First-principles data

hybrid DFT (HSE06) gives monoclinic Ag₂CaSiSSe₃ (Cm, #8) (remark: doubtful: it includes the strain energy of another functional's geometry) a ΔH_f of -0.8 eV atom⁻¹.